DFT results

GeAsSe in Pnna, Ru_i center by DD-RSH-CAM (remark: a lower state may be missing; a charge may not be stable; a further charge may be stable; this method missed its lab check) -> highest stable charge q 3 e, minimum stable charge state -3 e
Nb,N-codoped t-ZrO2 (P42/nmc) with 6.25% Nb on the cation sublattice and 3.12% N on the anion sublattice, stress-free, one quasi-random Zr30Nb2O62N2 cell by PBEsol (remark: not checked against measurements) -> mean optical dielectric constant 5.78
gas-phase ion-pair formation e⁻ + C4F10 → n-C3F7⁻ + CF3⁺ + e⁻, parent molecule: decafluorobutane by PBE0-D3(BJ)//ωB97X-D3(BJ) (remark: not checked against measurements) -> thermodynamic energy threshold E_thr at 0 K 10.94 eV
a-InGaZnO (In:Ga:Zn = 1:3:6), Zn atom (bonded to 4 O; 2.46 Å from the defect) at interstitial H (charge +1; as a hydroxyl; nearest metals Zn at 2.4 Å, Zn at 2.5 Å, Zn at 2.7 Å, Ga at 2.9 Å and In at 2.9 Å) by r²SCAN (remark: such values missed their lab check; a learned potential made the glass) -> ⁶⁷Zn C_Q 13.7 MHz, EFG tensor asymmetry 0.75